| Formula | Space group | Functional | Bulk modulus K [GPa] |
|---|---|---|---|
| Sr3Zn2As2S2 | C2/c | r2SCAN+rVV10 | 54 |